According to PBEsol, Si: silicon with 1 As and 1 B added, and 3 Si removed, structure fcd8ff has a total energy change from the initial state of 0.73 eV.
According to r2SCAN, HfO2: monoclinic HfO2 with 1 N, 1 Si and 1 H added, and 1 O removed, in charge state +2, structure 31a672 has a total energy change from the initial state of -1.73 eV.